Calculated properties

diamond cubic silicon, Pt_Si–Na_i complex, charge 0, spin 1/2, about C1 symmetry, nucleus: Pt with 4 Si at 2.32 to 2.38 Å and 1 Na at 2.67 Å, part of the defect and with the most spin | r2SCAN on HSE06 geometries (remark: transition-metal guests' couplings missed their lab check; the ground state is unsure; the orbital term is left out, and may be large; in a test radical the isotropic part was over 25% off the all-electron value) | anisotropic ¹⁹⁵Pt hyperfine coupling constant b (A∥ = a + 2b) 229 MHz